We ran MACE-MPA-0 (machine-learned potential) on monoclinic ordered Zr0.5Ti0.5O2 [P2/c, no. 13] and found that its cell volume per atom is 13.4 Å^3/atom.
We ran DFT-PBEsol on a neutral Ga antisite on the Mn site in tetragonal Co1 Ga2 Mn1 [I4/mmm, no. 139] (32-atom supercell) and found that its average outward displacement of the defect's nearest neighbors is 0.019 Å and its maximum atomic displacement in the host lattice is 0.129 Å.
When monoclinic Al3 Ni1(010) surface [C2/m, no. 12] (8.3-Å-thick slab) is calculated with EAM (force field), the γ_surf is 1.36 J/m^2.
When a Fe substitutional on Co in cubic Co2 Hf1 [Fd-3m, no. 227] (1/16 substitution) is calculated with DFT-PBEsol, the D(E) averaged from about 0.4 eV below to about 0.4 eV above E_F is 1.235 states/eV per atom.
We ran PBE+D3 on a slab cut parallel to the (001) plane of Ag1 Cl1 (thickness ≈ 11 Å) and found that its ionization energy is 5.60 eV.
We ran DFT-PBEsol on cubic SrF2(110) surface [Fm-3m, no. 225] (4.1-Å-thick slab) and found that its ionization energy is 7.09 eV. In experiments on SrF2 (Fm-3m), the ionisation energy is 10.96 eV (printed as work function, counted from valence band top).
We ran DFT-PBE on Fe substituting for Ni (site 1 of 3) in Pt2Ni5 [R-3m] (5% Fe) and found that its D(E) averaged from about 0.4 eV below to about 0.4 eV above E_F is 1.318 states/eV per atom, its spin polarisation in the vicinity of the Fermi level is -65.44 %, its net μ_spin per cell is 17.95 μ_B and its max. atomic spin moment m_s is 3.055 μ_B.
We ran DFT-r2SCAN on a 2D sheet of Mo1 S6 Ta1 W1 and found that its E_vac − E_F is 5.89 eV.